First-principles data

Crystal  Symmetry  Case  Theory  Maximum local magnetic moment (r2SCAN+U+V) [μ_B]
Li2VS2  P-3m1  element: V  r2SCAN+U+V (U and V by linear response)  2.57
lithium vanadium chloride (Li2VCl6)  R-3  element: V  r2SCAN+U+V (U and V by linear response)  1.09
barium titanium sulfide (Ba3TiS5)  I4/mcm  element: Ti  r2SCAN+U+V (U and V by linear response)  0.00